Computed values

## gas-phase dissociative electron attachment e⁻ + InMe(iBu) → InMe + iBu⁻
ωB97M-V//ωB97X-D3(BJ) results
remark: not checked against measurements
reaction threshold energy from thermochemistry at 0 K: 0.92 eV

## GaN(0001) with three NH$_2$ and one NH$_3$ per four surface Ga atoms (one adsorbate on each), band of the antisymmetric N-H stretch of weakly hydrogen-bonded NH2 bonded to Ga (the higher in wavenumber of 2 such; 3 modes per cell), A$_{cell}$ = 1.0 nm²
PBEsol results
remark: not checked against measurements; the slab has an unscreened polarization field; rough, from few k-points
integrated IR absorption intensity per cell, summed over both in-plane polarisations: 260 km/mol